Simulation summary

| formula | symmetry | theory | mass density [g/cm^3] | average nearest-neighbour interatomic distance [Å] | lattice parameter along the a axis [Å] | unit cell dimension c [Å] | mean distance between the magnesium site and the 4 closest atoms [Å] |
|---|---|---|---|---|---|---|---|
| ordered Mg₀.₅Zn₀.₅SnO₂ | P4mm | PBE+D3(BJ) | 4.798 | 2.066 | 3.877 | 9.007 | 1.998 |